tetragonal scheelite bismuth vanadate / vdW-DF-cx / calculated band gap 2.16 eV
Ti3Pb (Pm-3n) / MACE-MPA-0 (machine-learned potential) / Poisson's ratio (Hill average) 0.339 / longitudinal speed of sound in a polycrystal 4.468 km/s / transverse speed of sound in a polycrystal 2.206 km/s / elastic Debye temperature 278.7 K